{"formula": "thermal ALD of Ni on Ni(111) from Ni(CH2CHCH2)Cp, then chd", "case": "doses: 10 Pa for 2 s then 100 Pa for 10 s, with 5 s purges, chd: 1,3-cyclohexadiene", "xc": "a mean-field microkinetic model on r2SCAN+rVV10//rev-vdW-DF2 (worse than guessing on published processes)", "remark": "this model missed its lab check; the model has no sink for the precursor's carbon, so any that stays limits growth; self-limited growth, with solid C favoured", "net Ni growth per cycle (200 °C) [atoms/nm²]": 1.3, "net Ni growth per cycle (300 °C) [atoms/nm²]": 1.2, "net Ni growth per cycle (400 °C) [atoms/nm²]": 1.4}